DFT results

With PBEsol, we obtain for HfMgN₂ in R3̄m a shear modulus of 140 GPa and a Young's modulus E of 337 GPa. Calculations on MoAs23Te12Se24 in P1 with r2SCAN+rVV10 yield a shear modulus of 19 GPa and a Young's modulus E of 45 GPa. Calculations on ZnCu₄Th in F4̄3m with LDA yield a shear modulus of 39 GPa and a Young's modulus E of 107 GPa. With r2SCAN+rVV10, we obtain for Pd₂Rb₂S₃ in Fmmm a shear modulus of 13 GPa and a Young's modulus E of 35 GPa.